TlSbO3 (R-3) was studied in derived from G₀W₀@r2SCAN (with r2SCAN's spin-orbit coupling added), where its computed absolute deviation of the G0W0 bandgap with spin-orbit coupling from 2.3 eV equals 2.14 eV.
CdLi4N2 (R3m, No. 160) was studied in derived from G₀W₀@r2SCAN (with r2SCAN's spin-orbit coupling added), where its computed absolute deviation of the G0W0 bandgap with spin-orbit coupling from 2.3 eV equals 0.33 eV.